With transition-state theory on ωB97M(2)//PBE0-D3(BJ), we obtain for the gas-phase reaction SiH2Br2 + H2O → SiHBr2(OH) + H2 (remark: not checked against measurements; the barrier from the reactants' complex may be much higher) a log10 of the effective first-order rate constant in s⁻¹ for 100 Pa of coreactant at 200 °C of -13.0, a log10 of the effective first-order rate constant in s⁻¹ for 100 Pa of coreactant at 300 °C of -10.3 and a log10 of the effective first-order rate constant in s⁻¹ for 100 Pa of coreactant at 400 °C of -8.3.

Calculations on a B atom (bonded to 3 Cl, and to O of the surface) of intact adsorbed BCl3 on Si(100)-(2×1), with one OH and one H on each dimer, and every OH on the same side of the row (coverage 0.85 per nm²) with HSE06 ΔSCF on r²SCAN+rVV10 geometries (remark: not checked against measurements; at best metastable, as a reacted form is lower) yield a B 1s binding energy shift relative to B bonded to 3 Cl in gas-phase BCl3 of -2.43 eV.

Calculations on an AbBcA BaCcB-stacked α-In2Se3 bilayer with the fourfold-coordinated sides facing outward (stacking listed bottom to top, anions in uppercase) with rev-vdW-DF2 in Quantum ESPRESSO on VASP's geometries (remark: not checked against measurements; a layer's own planes slip at some shifts, so it may keep its form only by symmetry) yield a Δφ (electrostatic potential in vacuum, above minus below) of 31.2 mV.

With r²SCAN+rVV10 on rescaled rev-vdW-DF2 geometries, we obtain for outward diffusion of C at the Ru/Si-terminated CsCl-type RuSi(110) surface (1.4 C atoms/nm², from its most stable site up to 2.15 Å deep to that on the surface) (remark: not checked against measurements) an overall energy barrier without zero-point correction of 0.22 eV.

With HSE06//r²SCAN+rVV10, we obtain for the removal of one surface atom as H2O(g) on initially clean monoclinic HfO2(-111) with 5.3 HF per nm² adsorbed (1.31 nm^2 surface supercell) (remark: not checked against measurements; a rebuilt layer, which a real surface needn't reach; an upper bound) an E_removal (easiest site found, any ligands from the surface) of 1.10 eV.

Calculations on the reaction O(g) → O(surface) on clean C(100)-(2×1) surface of diamond, with symmetric dimers, after uptake of 7.9 O atoms/nm² (1.01 nm^2 surface supercell) with RPBE//r²SCAN+rVV10 (remark: r2SCAN+rVV10 missed its lab check on metals; a rebuilt layer, which a real surface needn't reach; r2SCAN+rVV10's magnetism here may be an artefact) yield an average ΔE of reaction over the coverage range from zero to the present coverage of -5.27 eV.

Calculations on interstitial Ru in ferroelectric LiNbO3 (R3c) with r²SCAN with HSE06 band edges (remark: a lower state may be missing; an unsure finite-size correction; a charge may not be stable; the guest may have taken a host atom's site; such peaks were too low in GaN) yield an E_em (radiative h⁺ capture, initial charge +3) of 1.74 eV.

With PBEsol, we obtain for the band of the antisymmetric Ru-N stretch of NH2 bonded to two Ru (one mode per cell) at the reacting site after the step NH3 → NH2* + H* (NH3 dissociates at a bond to H) on clean Ru(0001) (supercell cross-section 1.0 nm²) (remark: such values missed their lab check in r2SCAN+rVV10; the product may have lower forms) a harm. freq. of 358 cm⁻¹.

Calculations on the fluorine-vacancy pair (F(i)–V(Ge)) in zinc-blende SiGe (ordered alloy, charge state -2, S = 1/2, approximately Cs symmetry) with r²SCAN on HSE06 geometries yield a total spin population on the F atoms of 0.02 electrons, a total spin population on the Ge atoms of 0.61 electrons and a total spin population on the Si atoms of 0.37 electrons.

Calculations on niobium substituting for titanium at the 180-degree domain wall on (110) in tetragonal PbTiO3 (a and b constrained to SrTiO3 substrate values, total defect charge q = +1, defect at x, y, z = (0.5, 0.5, 0.5) in the non-polar parent phase cell, one per 91 Å² of wall area) with LDA on r²SCAN+rVV10 geometries (remark: not checked against measurements; may not be converged with the cell's length) yield a barrier to domain-wall motion in the defect-free reference, same wall area of 0.373 eV.

With optB88-vdW on rev-vdW-DF2 geometries, we obtain for an ordered monolayer of the carboxylic acid C13H23F3O2 (R-COOH → RCOO* + H*, R = 12,12,12-trifluorododecyl, H* on a surface anion) on clean (111) facet of Cu2O (remark: not checked against measurements; a non-stoichiometric surface may be more stable; a small difference, which magnifies errors; at one density or more, protons moved, so the layer isn't quite the equation's product; at one density or more, includes a rearrangement of the surface) a ΔE_rxn per additional molecule for a coverage change from 2.15 to 3.23 nm⁻² (exothermic if negative) of -3.5 eV.

Calculations on the band of the O-H stretch of OH bonded to two Al (the higher in wavenumber of 2 such; 3 modes per cell) at the reacting site before the step O-H* + SiMe2(NMe2)2 → O-SiMe2(NMe2)* + HNMe2 on (0001)-oriented α-Al2O3 with a hydroxylated surface (15.3 bridging OH sites/nm²) (supercell cross-section 1.4 nm²) with rev-vdW-DF2 (remark: such values missed their lab check in r2SCAN+rVV10) yield an intensity-weighted band centre (harmonic) of 3732 cm⁻¹.

With r2SCAN, we obtain for a hydrogen interstitial defect (H(i)) in zinc-blende SiC (3C polytype, charge +1, Cs symmetry, local vibrational mode: the highest of 2, mainly a stretch of C-H) a mode kinetic energy fraction on the defect H of 0.92, a kinetic energy distribution (KED) fraction for one carbon atom 1.11 Å from the defect's hydrogen of 0.08 and a vibration angle of the defect's H atom from a ⟨111⟩ direction of 12 deg.

With r²SCAN + T-matrix and Boltzmann transport, we obtain for interstitial H in monoclinic ZrO2 (P21/c) (charge +1, no free-carrier scattering, 1e20 defects/cm³, averaged over directions) (remark: this method missed its lab check on dopants that give free carriers; the defect's scattering is probably a little low; the host's anharmonic force constants fit less well than usual) a phonon thermal conductivity at 200 K of 16.4 W m-1 K-1, a phonon thermal conductivity at 400 K of 7.76 W m-1 K-1 and a phonon thermal conductivity at 600 K of 5.35 W m-1 K-1.

Calculations on loss of CO⁺ from gaseous FeH(CO)⁺ to leave neutral FeH with ωB97M-V//ωB97X-D3(BJ) (remark: not checked against measurements) yield a ΔE of dissociation at 0 K of 7.69 eV.

Calculations on Co at the Σ5 (310)/[001] symmetric tilt GB in body-centred cubic Nb (lowest-energy site, one solute atom per 0.86 nm²) with r2SCAN (remark: the two sides sheared, so it depends on the coverage) yield a nearest Nb neighbor distance of the Co solute of 2.44 Å, a Bader partial charge of the Co impurity atom of -1.30 e, a m_Hirshfeld of the Co solute of 0.00 μ_B and a volume of the Voronoi polyhedron around the Co solute of 14.4 Å³.